Simulation summary

We ran r²SCAN on Al3Ag7 (Pmm2) and found that its mean Bader charge (Ag) is -0.32 e and its mean Bader charge (Al) is 0.74 e.
When SnInRhSr (R3m) is calculated with r²SCAN, the mean Bader charge (Sr) is 1.37 e, the mean Bader charge (Rh) is -1.09 e, the mean Bader charge (In) is -0.02 e and the mean Bader charge (Sn) is -0.26 e.